Simulation summary

[r2SCAN ΔSCF on r2SCAN+rVV10 geometries] hydroxylated monoclinic HfO₂(1̄11) surface (2.3 terminal OH/nm², 2.3 bridging OH/nm²), surface Hf atom (bonded to 7 O; 1.5 Å below the adsorbate-free surface's top heavy atom) beside the adsorbed product of the step O-H* + SiMe3(NMe2) → O-SiMe3* + HNMe2, coverage 0.76 per nm² (remark: its lab check passed, but had no case like this; the product may have lower forms; less sure for a transition metal in a compound): Hf 4f7/2 binding energy shift relative to the substrate peak = 0.32 eV, initial-state term of ΔEB(Hf 4f7/2) relative to the substrate line = 0.19 eV, final-state term of ΔEB(Hf 4f7/2) relative to the substrate peak = 0.13 eV